DFT results

* orthorhombic Cd₂ZnS₂Se (010) surface [Imm2, No. 44], thickness t = 6.1 Å: DFT-PBEsol mean distance to the nearest neighbour 2.389 Å, distance between the film's outermost nuclei 4.130 Å, shortest distance between two atoms 2.322 Å
* trigonal Cd₆S₃SeTe₂ [P3m1, No. 156], In_Cd center (site 6 of 6), 1 out of 18: DFT-PBEsol (remark: doubtful) net spin moment of the cell 0.455 μB, largest spin moment on one atom 0.036 μB
* tetragonal MgCdO₂ [P4̄m2, No. 115]: MACE-MPA-0+D3(BJ) (machine-learned potential) energy of mixing from CdO and MgO in the F-43m structure 5.484 meV/atom
* tetragonal CsO₂ (100) surface [I4/mmm, No. 139], thickness t = 11.2 Å: DFT-PBE mean distance to the nearest neighbour 1.895 Å, distance between the film's outermost nuclei 8.765 Å, shortest distance between two atoms 1.315 Å
* BiSbS₃, two-dimensional crystal: PBE+D3 ionization energy 5.92 eV
* rhombohedral ZnSiSb₂ [R3m, No. 160]: DFT-PBEsol lowest optical phonon at the zone centre (negative if imaginary) 42.50 cm⁻¹
* Mg3ZnO4 [P-43m]: DFT-PBE shear modulus (Hill average) 45.59 GPa, Young's modulus (Hill average) 121.1 GPa, energy of mixing from ZnO and MgO in the F-43m structure -9.989 meV/atom
* β-Si3N4 [P63/m], Bi substituting for Si, 1 in 12: DFT-PBE (remark: doubtful) net spin moment of the cell 0.500 μB, largest spin moment on one atom 0.095 μB
* A15 Ti₃Au, Ti_Au[0] center, 32-atom supercell, Ti-rich conditions: DFT (r2SCAN) formation energy 0.84 eV
* orthorhombic Nb₂MoN₃ [Cmcm, No. 63]: DFT (LDA) lowest optical phonon at the zone centre (negative if imaginary) 190.4 cm⁻¹
* orthorhombic ZrTiAl₂Sb₂ [F222, No. 22], Ti_Sb[0] center, 36-atom cell, chemical potentials of the pure elements: DFT-PBE formation energy 0.58 eV
* orthorhombic Mo₂C (010) surface, thickness t = 6.1 Å: DFT-PBE density of states within about 0.2 eV of the Fermi level 0.777 states/eV per atom
* rhombohedral InAlN₂ (112̄0) surface [R3m, No. 160], thickness t = 8.3 Å: HSE06@PBE calculated smallest direct gap 1.978 eV; vs expt.: Al0.5In0.5N (alloy, wurtzite, P63mc): optical gap 2.56 eV (film, sputtered on sapphire, degenerate n-type 10^20-10^21 cm-3, Burstein-Moss shifted)
* hexagonal CaMg₂ (101̄0) surface [P6₃/mmc, No. 194], thickness t = 16.2 Å: DFT-PBEsol surface energy 0.70 J/m²
* monoclinic In₂Ga₂SSe₃ [Cm, No. 8], two-dimensional crystal, 1 layer thick: r²SCAN+D3(BJ) formation energy -0.62 eV per atom
* Al2SeS, sheet: DFT-PBEsol electron affinity 4.07 eV